Calculated properties

clean (111) surface of iridium, Co atom (bonded to N and 3 C) of intact adsorbed Co(CO)3(NO), areal coverage of 0.98 per square nanometer; r2SCAN ΔSCF on r2SCAN+rVV10 geometries (remark: its lab check passed, but had no case like this; its calibration, in a metal, may not carry over; at best metastable, as a reacted form is lower; less sure for a transition metal in a compound); Co 2p3/2 BE (vs. E_F, one-point calibration to experiment) 779.07 eV
clean Si-Co-Si trilayer-terminated CoSi2(111), surface Co atom (bonded to 7 Si, and to Cl of the adsorbate; 0.4 Å below the adsorbate-free surface's top heavy atom) beside intact adsorbed WOCl4, areal coverage of 0.91 per square nanometer; PBEsol ΔSCF on r2SCAN+rVV10 geometries (remark: its lab check passed, but had no case like this; partly dissociated, with a bond stretched by over 18%; its calibration, in a metal, may not carry over; at best metastable, as a reacted form is lower); Co 2p3/2 BE (vs. E_F, one-point calibration to experiment) 778.34 eV
bare Co(0001), surface Co atom (bonded to H and 9 Co; level with the adsorbate-free surface's top heavy atom; one of 2 alike) beside the adsorbed product of the step NMe2* → MeN=CH2* + H* (earlier: NMe2 is adsorbed alone), coverage 1.19 per nm²; RPBE ΔSCF on r2SCAN+rVV10 geometries (remark: its lab check passed, but had no case like this; its calibration, in a metal, may not carry over; the product may have lower forms; about the mean of a spin-split line); Co 2p3/2 BE (vs. E_F, one-point calibration to experiment) 778.18 eV
NH2/NH-terminated β-Si3N4(0001) with 6.0 NH2 nm⁻² and 6.0 NH nm⁻², Co atom (in a molecule with no bond to the surface; bonded to 5 C and Co; one of 2 alike) of intact adsorbed dicobalt hexacarbonyl tert-butylacetylene, areal coverage of 0.67 per square nanometer; r2SCAN ΔSCF on r2SCAN+rVV10 geometries (remark: its lab check passed, but had no case like this; its calibration, in a metal, may not carry over; less sure, as electrons probably drifted into a level that the hole pulls down; less sure for a transition metal in a compound); Co 2p3/2 binding energy (referenced to the vacuum level of the adsorbate-free surface, calibrated to one measured line) 785.86 eV
clean NiSi(010) surface (indexed in Pnma with b as the shortest axis), Co atom (bonded to H and 6 C, and to 2 Si of the surface) of intact adsorbed CoCp2, areal coverage of 0.89 per square nanometer; PBEsol ΔSCF on r2SCAN+rVV10 geometries (remark: its lab check passed, but had no case like this; the thin slab distorts; the surface is metastable, as it has a lower form; partly dissociated, with a bond stretched by over 18%; its calibration, in a metal, may not carry over; a bond of the surface opens; less sure for a transition metal in a compound); Co 2p3/2 BE (vs. E_F, one-point calibration to experiment) 778.68 eV
clean (111) surface of copper, Co atom (in C5H5Co; bonded to 5 C, and to 3 Cu of the surface) of the adsorbed product of the step Co(C5H5)(CO)* → Co(C5H5)* + CO* (earlier: CoCp(CO)2 dissociates at its bond to CO), areal coverage of 1.14 per square nanometer; RPBE ΔSCF on r2SCAN+rVV10 geometries (remark: its lab check passed, but had no case like this; may be in another magnetic state; its calibration, in a metal, may not carry over; the product may have lower forms; less sure for a transition metal in a compound); Co 2p3/2 BE (vs. E_F, one-point calibration to experiment) 777.73 eV